At the RPBE level, the NbMo(110) surface [#221] (13.7 Å thick film) shows a density of states within about 0.2 eV of the Fermi level of 0.820 states/eV per atom. According to MACE-MPA-0 (machine-learned potential), the Pb3CdTe4(11-20) surface [#166] (9.0 Å thick film) has a surface energy of 0.13 J/m². According to PET-OMat-S (machine-learned potential), Si3C5 [#215] has a bulk modulus of 228 GPa. According to GGA-PBE, a 2D sheet of HfSn3Se2S6 has an electron affinity of 5.86 eV. At the LDA level, the MnBi(11-20) surface [#194] (4.1 Å thick film) shows a mean distance to the nearest neighbour of 2.663 Å, a distance between the film's outermost nuclei of 2.778 Å and a shortest distance between two atoms of 2.663 Å. At the optB88-vdW level, the SrLa(11-20) surface [#187] (7.7 Å thick film) shows a work function of 1.50 eV. According to PBE+D3(BJ), a Ga-on-Zn substitution in zinc-blende ZnO (1 out of 16) has a calculated widest gap near the Fermi level of 0.827 eV and a calculated gap between filled and empty levels of 0.000 eV. As measured, undoped ZnO (zinc blende, F-43m) has a band gap of 3.27 eV. At the GGA-PBEsol level, the CoCu(11-20) surface [#187] (3.7 Å thick film) shows a density of states within about 0.2 eV of the Fermi level of 1.088 states/eV per atom, a spin polarisation near the Fermi level of -64.13 % and a largest spin moment on one atom of 1.898 μB.